Computed values

* hexagonal Al2Cu3Ta (P63/mmc, #194): HSE12+SOC density of states within about 0.4 eV of the Fermi level 0.234 states/eV per atom
* monoclinic Cu4SSeSn2Te4 (Cm, #8), on the lattice of Cu4Ge2SeSTe4: DFT (LDA) density of states within about 0.4 eV of the Fermi level 0.220 states/eV per atom
* Sn3SSe3Te2 (P3m1), P3m1 order with 0% unlike pairs: mTASK density of states within about 0.4 eV of the Fermi level 0.132 states/eV per atom
* Hf2ZrFe4Ge4 (Immm): DFT-PBEsol density of states within about 0.4 eV of the Fermi level 0.859 states/eV per atom, spin polarisation near the Fermi level -33.97 %, largest spin moment on one atom 1.387 μB
* WMnFeGa (P4222), at 5 GPa: DFT-PBEsol density of states within about 0.4 eV of the Fermi level 0.586 states/eV per atom
* Eu2Rh2Al8SiGe3 (I4mm), at 4 GPa: DFT-PBEsol density of states within about 0.4 eV of the Fermi level 0.598 states/eV per atom, largest spin moment on one atom 6.509 μB
* tetragonal HfNb2Ni4Si8Ta (I4mm, #107), no spin: DFT-r2SCAN density of states within about 0.4 eV of the Fermi level 0.566 states/eV per atom
* cubic Cr4InNiSe8 (F-43m, #216), +2.25% uniaxial strain along [001]: BEEF-vdW (remark: doubtful) density of states within about 0.4 eV of the Fermi level 0.389 states/eV per atom, spin polarisation near the Fermi level 79.81 %, largest spin moment on one atom 3.034 μB
* trigonal Mo3S5TaTe3 (P3m1, #156): r2SCAN+D3(BJ) density of states within about 0.4 eV of the Fermi level 0.212 states/eV per atom
* monoclinic Ag3AlS4 (Pc, #7): DFT-HSE06 density of states within about 0.4 eV of the Fermi level 0.434 states/eV per atom
* Cs2CrClBr5 (I4mm), spins alternating (001) planes: DFT-PBEsol density of states within about 0.4 eV of the Fermi level 0.937 states/eV per atom, largest spin moment on one atom 2.208 μB, energy relative to the ferromagnetic start 10.20 meV per Cr atom
* trigonal Hf2NbS8Zr (P3m1, #156), +1.6% uniaxial strain along [1-100]: vdW-DF2 density of states within about 0.4 eV of the Fermi level 0.239 states/eV per atom